Computed values

Within r²SCAN+rVV10, polar orthorhombic (Pca21) Hf<sub>0.5</sub>Zr<sub>0.5</sub>O<sub>2</sub> with Sr on 6.25% of the cation sites and Ta on 12.5% of the cation sites (zero stress, one Hf<sub>13</sub>Zr<sub>13</sub>Ta<sub>4</sub>Sr<sub>2</sub>O<sub>64</sub> special quasirandom structure (SQS)) is found to have a Z*(Ta), mean of 6.22 e, a Z*(Hf), mean of 5.29 e, a Z*(Zr), mean of 5.35 e, a Z*(Sr), mean of 2.64 e and a Z*(O), mean of -2.63 e. Within r2SCAN, an O atom (neighbours Ga at 1.86 Å (which has 4 O), Ga at 1.87 Å (3 O), Ga at 2.04 Å (4 O); 2.04 Å from the defect) at an O vacancy holding one H (charge 0; as H on metal; the missing O was bonded to 2 Ga and 1 Zn; nearest metals Ga at 1.7 Å, Zn at 2.0 Å, Ga at 2.3 Å, Zn at 3.0 Å and Zn at 3.4 Å) in low-density a-InGaZnO<sub>4</sub> (ρ = 5.24 g/cm³) (remark: not checked against measurements; a learned potential made the glass; it may ionize in a larger cell; this form is never the stable one in HSE06) is found to have an isotropic hyperfine interaction constant of the ¹⁷O nucleus of -50.9 MHz, a ¹⁷O HFC tensor principal value of least magnitude of -38.1 MHz, an intermediate-magnitude principal component of the oxygen-17 hyperfine interaction of -38.4 MHz and a largest-magnitude principal component of the oxygen-17 hyperfine interaction of -76.4 MHz. The reaction Ge-H* + AlMe3 → Ge-Me* + AlHMe2 (ligand's swap with surface hydrogen) on Ge(100)-(2×1), with one H on each dimer atom (1.28 nm² cell) was studied in transition-state theory on r²SCAN+rVV10 (remark: not checked against measurements), where its log10(rate/s⁻¹) per free site from the gas at 1 Torr, 100 °C equals -7.6, its log10(rate/s⁻¹) per free site from the gas at 1 Torr, 200 °C equals -6.2, its log10(rate/s⁻¹) per free site from the gas at 1 Torr, 300 °C equals -5.2, its log10(rate/s⁻¹) per free site from the gas at 1 Torr, 400 °C equals -4.5, its log k (base 10, s⁻¹) referenced to the adsorbed state, T = 100 °C equals -1.8 and its log k (base 10, s⁻¹) referenced to the adsorbed state, T = 200 °C equals 1.1. Within DD-r²SCAN, an In atom occupying a Hf lattice site in ferroelectric orthorhombic hafnium oxide (M<sub>tot</sub> = 1 μ_B at q = 0, M<sub>tot</sub> = 0 μ_B at q = -1) (remark: the same atoms are lower as another defect) is found to have a mass-weighted displacement ΔQ between charge states 0 and -1 of 3.43 amu^½ Å and a largest shift in atomic position between the relaxed 0 and -1 charge states of 0.17 angstrom. Within rev-vdW-DF2, an ordered monolayer of the carboxylic acid C12H24O2 (R-COOH → RCOO* + ½ H2, R = undecyl) on bare Al(111) (4.15 molecules per nm², 2 per cell) (remark: this kind of calculation missed its lab check) is found to have a d<sub>SAM</sub> (top uncoated-surface atom to top adsorbate atom, excl. H) of 13.4 angstrom. An O atom (bonded to 1 In and 2 Zn; 3.35 Å from the defect) at an O vacancy holding two H (charge +2; as one H on metal and a hydroxyl; the missing O was bonded to 4 In; nearest metals In at 1.9 Å, In at 2.4 Å, In at 2.5 Å, In at 2.9 Å and Zn at 3.5 Å) in amorphous In-Zn oxide (In:Zn = 2:1) was studied in HSE06 on r²SCAN geometries (remark: such values missed their lab check; a learned potential made the glass), where its ¹⁷O C_Q equals -1.99 MHz. P42/nmc tetragonal ZrO<sub>2</sub>, Gd on 12.5% of cation sites, compensating O vacancies on 3.12% of O sites (ε<sub>xx</sub> = ε<sub>yy</sub> = -2% referred to the polar phase's (111) plane, this phase's own lowest-energy orientation, one SQS realization, Zr<sub>28</sub>Gd<sub>4</sub>O<sub>62</sub>) was studied in PBEsol (remark: the same calculation in r2SCAN+rVV10 missed its lab check), where its energy relative to the antipolar Pbca film equals -48.3 meV per formula unit. Within r²SCAN-D4/SMD//B3LYP-D4, the aqueous cleavage of the Si-H bond of Si(SiH3)2(OH)-H (a cluster model of silicon) by acid hydrolysis with H3O⁺ (3 further explicit waters, etchant at 1 mol/L, direct path with no adduct) (remark: this method missed its lab check; the change with temperature is unreliable; probably too high, as the hydronium must stay beside the bond) is found to have a log10 k (Eyring, per bond, k in s⁻¹, 80 °C, 1 M etchant) of -3.2 and a log10 k (Eyring, per bond, k in s⁻¹, 160 °C, 1 M etchant) of -1.9. One Kr atom in non-crystalline Al<sub>2</sub>SiO<sub>5</sub> (at one cell's bottleneck, in a ring of 5 Al, 1 Si and 6 O atoms, centred 1.09 Å from the nearest atom of the undisturbed glass, closest contact Kr to Al 2.42 Å) was studied in transition-state theory on r²SCAN+rVV10 (remark: not checked against measurements; a learned potential made the glass; bonds of the glass change; uncertain by an order of magnitude or more; a real film may be far more permeable), where its log10 of that cell's dilute-gas permeability in mol/(m s Pa) at 25 °C equals -104.8, its log10 of that cell's dilute-gas permeability in mol/(m s Pa) at 200 °C equals -71.5, its log10 of that cell's dilute-gas permeability in mol/(m s Pa) at 400 °C equals -54.6 and its log10 of that cell's dilute-gas permeability in mol/(m s Pa) at 900 °C equals -37.5. the reaction Ir(acac)(CO)2(g) + 3/2 N2H4(g) → Ir(s) + 3 HCN(g) + 4 CO(g) + 5 H2(g) (acac: acetylacetonate) was studied in rev-vdW-DF2 (remark: this method missed its lab check, putting depositions too far uphill), where its electronic contribution to the reaction energy equals 8.06 eV, its ΔG<sub>rxn</sub> (200 °C, each gas at 1 bar) equals 0.13 eV, its ΔG<sub>rxn</sub> (300 °C, each gas at 1 bar) equals -1.20 eV and its ΔG<sub>rxn</sub> (400 °C, each gas at 1 bar) equals -2.54 eV. Within RPBE on r²SCAN geometries, Re diffusing by the vacancy mechanism in vanadium nitride in P-6m2 (at a V lattice site with a paired V vacancy, rich limits bounded by the pure elements or by spontaneously forming vacancies, no competing compounds included) (remark: the same calculation in r2SCAN missed its lab check; diffusion in real samples may be far faster) is found to have an E<sub>a</sub> for diffusion, equilibrium c<sub>v</sub>, V-rich of 6.36 eV and an E<sub>a</sub> for diffusion, equilibrium c<sub>v</sub>, N-rich of 4.42 eV. Within PW6B95-D3(BJ)//ωB97X-D3(BJ), the gas-phase protolysis NiCp(NO) + HCOOH → Ni(HCOO)(NO) + CpH (remark: the same calculation in ωB97M-V missed its lab check on transition metals' reaction enthalpies; spin-contaminated) is found to have a heat of reaction ΔH at 298 K of 66.4 kJ/mol. Within HSE06-D3(BJ)//r²SCAN+rVV10, the reaction CBr4(g) → CBr3* + Br* (dissociative adsorption; CBr3 goes to the P atom and Br to the In atom) at two top atoms that face each other across a trough (bare In and bare P) on unpassivated clean InP(110) surface (cell cross-section 1.47 nm² parallel to the surface) (remark: r2SCAN+rVV10 missed its lab check on barriers; other bonds change too) is found to have a reverse activation energy, taken as the largest rise from a minimum to a saddle point of 2.07 eV. Within r2SCAN, a dangling bond on an As atom back-bonded to one As, one Ga and one In, near the interface between Al<sub>2</sub>O<sub>3</sub> and In<sub>0.5</sub>Ga<sub>0.5</sub>As(001) terminated by As (1.4 Å into the In0.5Ga0.5As from interface 2, the lower As-terminated (001) face of In0.5Ga0.5As against Al2O3, total charge 0, reaction: As-F + H2O → As-OH + HF) (remark: one path at one site in one model; the end was held apart, and is no minimum; the path dips below its end; the end differs between HSE06 and r2SCAN; not checked against measurements) is found to have an E<sub>FS</sub> − E<sub>IS</sub> of 1.12 eV. the cyclo-CH<sub>2</sub>CH<sub>2</sub>CHCHCH<sub>2</sub>CHCHCH ethylcyclopentadienyl Rh species adsorbed on Rh(100) was studied in rev-vdW-DF2 (remark: a bond is so stretched that an adsorbate may be little more than its pieces), where its shortest adsorbate-surface Rh-Rh bond length equals 2.59 angstrom, its d<sub>min</sub>(C–Rh), adsorbate C to surface Rh equals 2.11 angstrom, its d<sub>min</sub>(H–Rh), adsorbate H to surface Rh equals 1.85 angstrom, its maximum C–C bond distance in the adsorbate equals 1.54 angstrom, its rhodium–hydrogen bond length in the adsorbate equals 1.96 angstrom and its d<sub>max</sub>(C-H) within the adsorbate equals 1.17 angstrom. an O vacancy near the Al<sub>2</sub>O<sub>3</sub>/In-terminated InAs(001) interface (0.4 Å into the amorphous Al2O3 from interface 1, the upper cation-terminated (001) face of InAs against Al2O3, total charge +1, reaction: H in the O vacancy → the vacancy + H on a nearby anion) was studied in HISS (remark: one path at one site in one model; an end point may not be fully relaxed; not checked against measurements), where its E<sub>a</sub> (forward) equals 1.81 eV, its reverse energy barrier equals 1.18 eV and its E<sub>FS</sub> − E<sub>IS</sub> equals 0.63 eV. Within RPBE on r²SCAN geometries, an extra Sn atom in amorphous NbN (relaxed from the largest voids, mean over sites) (remark: the same calculation in r2SCAN missed its lab check; a learned potential made the glass; an estimate, as the glass settled further at some sites; the glass settled further at some sites; single hops understate the barrier to diffusion) is found to have an E<sub>sol</sub> at the TS of the minimum-barrier hop (vs. bulk Sn) of 3.92 eV. the reaction cyclo[CH(SiI)CHCHCHCH]* → cyclo[CH(Si)CHCHCHCH]* + I* on Ni/Si-terminated NiSi(010) (axes b < a < c) was studied in optB88-vdW//rev-vdW-DF2 (remark: not checked against measurements), where its surface reaction energy ΔE, each adsorbate in its own cell equals -0.01 eV. K substituting for Ti in amorphous Ru<sub>50</sub>Ti<sub>50</sub> (site-averaged) was studied in PBEsol on r²SCAN geometries (remark: not checked against measurements; a learned potential made the glass; only 1 site gave a value), where its site-substitution energy against elemental bulk K and Ti equals 5.43 eV. An Y atom occupying a Si lattice site in 4H-silicon carbide (k configuration on the Si sublattice, M(q = +1) = 0 μ_B, M(q = 0) = 1 μ_B) was studied in HSE06 (remark: the spin is unsure; may be a broken-symmetry spin state; such energies were too low in their lab check), where its vertical PL energy, conduction band electron captured by the defect at q = +1 equals 2.52 eV and its vertical hole photoionization energy of the defect in charge state +1 equals 0.62 eV. Within harmonic transition-state theory on rev-vdW-DF2, the reaction Ni(CH2CHCH2)(Cp)* → Ni(cyclo[CCHCHCHCH])(CH2CHCH2)* + H* on Al/Ni-terminated NiAl(110) precovered with 12.8 Al per nm² (0.94 nm² cell) (remark: this method missed its lab check on clean surfaces' barriers; the surface itself rearranges; an adsorbate's ring lies on the surface, and has nearly left its metal; an adsorbed state may be short-lived; a lower path, on which other bonds change too, may exist) is found to have a log10 k<sub>b</sub> (s⁻¹ per site, unit coverages) at 300 °C of -5.9. Within HISS, a Ga vacancy in zinc-blende gallium antimonide (M<sub>tot</sub> = 2 μ_B at q = -1, M<sub>tot</sub> = 1 μ_B at q = -2) (remark: the spin is unsure; such values missed their lab check) is found to have a vertical PL energy, conduction band electron captured by the defect at q = -1 of 0.55 eV, a vertical optical ionization energy, electron to the conduction band, initial charge state -2 of 0.78 eV, a vertical transition energy for radiative hole capture, initial charge state -2 of 0.30 eV and a vertical hole photoionization energy of the defect in charge state -1 of 0.53 eV. an added Rh atom in a-Ta<sub>3</sub>N<sub>5</sub> (E<sub>F</sub> halfway between the valence and conduction band edges) was studied in PBEsol on r²SCAN geometries (remark: not checked against measurements; a learned potential made the glass), where its most stable charge state equals 3 e. Within HISS, O interstitial defect in the vicinity of the monoclinic HfO<sub>2</sub>(001)/a-SiO<sub>2</sub> interface (2.1 Å into the monoclinic HfO2 from interface 1, bonded to 1 O at charge +2, bonded to 1 Hf + 2 Si at charge -2) (remark: one site in one model; includes a wider rearrangement of the stack; the defect moves or rebonds away from this site; not converged with the cell's size; its depth differs with its charge; the same calculation in HSE06 missed its lab check) is found to have a thermodynamic transition level ε(+2/0) referenced to the valence band maximum of monoclinic HfO<sub>2</sub> of 2.33 eV.